Computed values

gaseous AlCl(PH3), name: chloro(phosphine)aluminium
functional: binary-encounter-Bethe (BEB) theory on G0W0 levels//ωB97X-D3(BJ)
remark: not checked against measurements
70 eV total electron ionisation (EI) cross-section: 12.5 Å²
100 eV total electron ionisation (EI) cross-section: 11.4 Å²
200 eV total electron ionisation (EI) cross-section: 8.33 Å²
500 eV total electron ionisation (EI) cross-section: 4.57 Å²
1000 eV total electron ionisation (EI) cross-section: 2.69 Å²

Mo (space group Im3̄m, No. 229), F-H pair (F off-centre on a vacant Mo site and interstitial H), 108-atom host supercell
functional: r²SCAN
remark: not checked against measurements; may include binding to the vacancy beside F; the interaction reaches far, so further shells and periodic images may matter; only an order of magnitude, with no vibrational entropy
log10 of the equilibrium association constant K = [XY]/([X][Y]) in dilute solution at 100 °C (pair and free-solute concentrations per host atom): 13.2
log10 of the equilibrium association constant K = [XY]/([X][Y]) in dilute solution at 400 °C (pair and free-solute concentrations per host atom): 7.3

SiH3SiH2SiH2 adsorbed on Co/Si-terminated CoSi(100) precovered with 8.5 Cl per nm², 1.17 nm² cell
functional: rev-vdW-DF2
remark: this method missed its lab check on clean surfaces; the surface itself rearranges; the layer rearranges into a higher form than its reference, and a lower one may exist; an adsorbate has partly split; an adsorbed state may be short-lived; the clean surface was searched harder than the layer
ΔE_ads relative to the clean surface (positive = weaker adsorption): 3.87 eV

CH₂CH(O)CCH* → CHCCH(CH)O* + H* on Rh(100)
functional: rev-vdW-DF2
remark: not checked against measurements
reaction energy E_rxn, non-interacting separate adsorbates: -0.02 eV

one H2O molecule on free-standing graphene with a divacancy whose 4 rim atoms are replaced by N, dissociated and chemisorbed
functional: r²SCAN+rVV10
remark: one such state, which may not be the lowest
distance between the center of mass and the sheet midplane: 1.19 Å
in-plane radial distance r of the center of mass from the defect center: 0.88 Å
Bader charge of the molecule's atoms together: 0.48 e
minimum distance between O of the molecule and N of the sheet: 1.35 Å
minimum distance between H of the molecule and N of the sheet: 1.04 Å
longest O-H distance between the molecule's formerly bonded atoms: 2.208 Å

InSb (space group F-43m) doped with 9.0×10²⁰ cm⁻³ C occupying 6.25% of the Sb sublattice, without spin-orbit coupling, r2SCAN+rVV10 cell size and shape kept as before doping, periodically spaced neutral dopants
functional: TASK on r²SCAN geometries
remark: the same calculation in HSE06 missed its lab check
computed Eg(charged) − Eg(neutral) for the undoped host with as many holes in jellium: 0.007 eV
absorption-edge blueshift for the pristine host with as many holes and a uniform compensating background: 0.629 eV
optical mass m_opt with the acceptors replaced by host atoms and jellium at the same hole count: 0.390 mₑ
unscreened ħω_p (undoped host, same hole concentration in jellium): 1.79 eV

zinc blende BN, Be-Be pair (Be_B–Be_B), energetically preferred configuration in each charge state
functional: HSEsol
remark: not checked against measurements
relaxation volume in charge state -1 with the Fermi level at the valence band maximum: 5.3 Å³
relaxation volume in charge state -1 with the Fermi level at the conduction band minimum: 4.8 Å³
lowest (most negative or least positive) strain derivative of the formation energy among defect orientations, (001) biaxial tension, charge state -1, Fermi level at the valence band maximum: -248 meV/%
largest (most positive) strain derivative of the formation energy among defect orientations, (001) biaxial tension, charge state -1, Fermi level at the valence band maximum: -138 meV/%
strain derivative of the defect formation energy for uniaxial stress along [110] (tensile strain positive), charge state -1, EF at the VBM, minimum over defect orientations: -126 meV/%
strain coefficient of the formation energy (tension positive) for uniaxial loading along [110] with free lateral relaxation, most positive over orientations, charge -1, Fermi level at EV: -13 meV/%

pristine tungsten (110) surface, one impact of a neutral 50 eV Ar atom, incident 30° off normal, on a line 0.55 Å from W at the top and 0.63 Å from W 2.1 Å below the top, slab at 0 K, depth measured down from the highest host atom, negative above it
functional: r²SCAN molecular dynamics
remark: one trajectory, not a mean
rise in potential energy 0.8 fs into the simulation: -0.03 eV
rise in potential energy 5 fs into the simulation: 0.00 eV
rise in potential energy 9.2 fs into the simulation: 0.17 eV
rise in potential energy 13.4 fs into the simulation: 0.74 eV
rise in potential energy 17.6 fs into the simulation: 3.15 eV
rise in potential energy 22.2 fs into the simulation: 22.37 eV